Simulation summary

With PBEsol, we obtain for hexagonal Re1 Si1 Zr1 (P$\bar{6}$2m, No. 189) (partner: Zn(0001)) a W$_{ad}$ on Zn(0001) (PBEsol) of 3.16 J/m² and a PBEsol wetting ratio with Zn(0001) of 3.27.